Simulation summary

a-HfO$_2$ with an OH site density of 6.7 sites/nm², reaction HfCl4 → HfCl3* + Cl* at a full inhibitor layer of butyltrihydroxysilane (bound by Si(nBu)(OH)3 + OH* → SiC4H11O3* + H2O; 4.2 per nm²), slab cell with a surface area of 1.19 nm² by r2SCAN+rVV10 (remark: not checked against measurements; one patch of a glass that a learned potential made; the reference layer relaxed to a lower form) → reaction energy from the separated reactants to the adsorbed products -0.18 eV
TiN(100) (clean surface), reaction EtI → I* + C2H5* (EtI = iodoethane), slab cell with a surface area of 1.16 nm² by rev-vdW-DF2//r2SCAN+rVV10 (remark: not checked against measurements) → reaction energy from the separated reactants to the adsorbed products -1.73 eV